| Crystal | Symmetry | Method | Result |
|---|---|---|---|
| orthorhombic GeTaS4 | Amm2, #38 | r2SCAN+rVV10 | formation energy per atom -0.8 eV atom⁻¹ |
| monoclinic TiGa5O4 | C2/m, #12 | r2SCAN | magnetic moment per atom 0.0 μB per atom |
| monoclinic Pd3CoMoP5 | P21, #4 | r2SCAN+rVV10 | formation energy per atom -0.5 eV atom⁻¹ |
| monoclinic GeW2O7 | P21, #4 | r2SCAN+U+rVV10 | theoretical density 8.45 g/cm^3; E_compound − E_competing phases 48 meV per atom |